crystal & space group & method & result \\
\hline
CuTa4S8 & F-43m & r²SCAN & nearest-neighbour bond length d(Cu–S) 2.25 angstrom; nearest-neighbour bond length d(Ta–S) 2.42 angstrom \\
C$_{24}$H$_{32}$Cl$_{12}$N$_6$O$_2$Pd$_3$ & P$\bar{1}$, No. 2 & r²SCAN+rVV10 & nearest-neighbour bond length d(H–O) 0.98 angstrom; nearest-neighbour bond length d(N–H) 1.03 angstrom; nearest-neighbour bond length d(H–C) 1.08 angstrom; d$_{NN}$(C–C) 1.38 angstrom; nearest-neighbour bond length d(H–Cl) 2.01 angstrom; nearest-neighbour bond length d(Pd–Cl) 2.29 angstrom \\
(NH4)2MoO4 & C2/m & r²SCAN+rVV10 & nearest-neighbour bond length d(N–H) 1.03 angstrom; nearest-neighbour bond length d(H–O) 1.73 angstrom; nearest-neighbour bond length d(Mo–O) 1.77 angstrom \\
Mg$_3$ZrNi$_8$ & R3m, No. 160 & r²SCAN & d$_{NN}$(Ni–Ni) 2.38 angstrom; nearest-neighbour bond length d(Mg–Ni) 2.75 angstrom; nearest-neighbour bond length d(Zr–Ni) 2.79 angstrom \\
La$_5$YS$_6$ & C2/m, No. 12 & r²SCAN & nearest-neighbour bond length d(Y–S) 2.81 angstrom; nearest-neighbour bond length d(La–S) 2.92 angstrom \\
CoNi$_2$Ir$_8$ & C2/m, No. 12 & r²SCAN & nearest-neighbour bond length d(Ni–Ir) 2.62 angstrom; d$_{NN}$(Ir–Ir) 2.63 angstrom; nearest-neighbour bond length d(Co–Ir) 2.65 angstrom \\
V$_{12}$MnGa$_3$ & Pmmm, No. 47 & r²SCAN & d$_{NN}$(V–V) 2.27 angstrom; nearest-neighbour bond length d(V–Mn) 2.60 angstrom; nearest-neighbour bond length d(V–Ga) 2.65 angstrom \\
Y$_8$PdS$_3$ & P6$_3$mc, No. 186 & r²SCAN+rVV10 & nearest-neighbour bond length d(Y–S) 2.72 angstrom; nearest-neighbour bond length d(Y–Pd) 2.73 angstrom \\